| Compound | System | Method | Remark | Bader charge of the reacting N atom at the transition state [e] | Bader charge of the reacting Ge atom at the transition state [e] |
|---|---|---|---|---|---|
| amorphous Si3N4, surface groups: 4.3 NH2/nm² + 4.3 NH/nm² | reaction N-H* + Ge2H6 → N-GeH2(GeH3)* + H2, A = 1.16 nm² per cell | r2SCAN+rVV10 | one patch of a glass that a learned potential made; the slab has a lower form | -1.62 | 1.16 |